{"formula": "acetylacetone (enol) adsorbed on bare amorphous HfO2", "case": "0.84 intact molecules per nm²", "xc": "HSE06-D3//r2SCAN+rVV10", "remark": "not checked against measurements; one small patch, and a learned potential made the glass; at best metastable, as a reacted form is lower in r2SCAN+rVV10", "E_slab+ads − E_slab − E_ads,free [eV]": -2.49}
{"formula": "CO/Mo(110) with 2.3 acac nm⁻² preadsorbed", "case": "1.75 nm² cell, acac: acetylacetonate", "xc": "RPBE//rev-vdW-DF2", "remark": "the same calculation in rev-vdW-DF2 missed its lab check on clean surfaces; the layer has a lower arrangement that the search missed", "chemisorption or physisorption energy (negative if bound) [eV]": -1.40}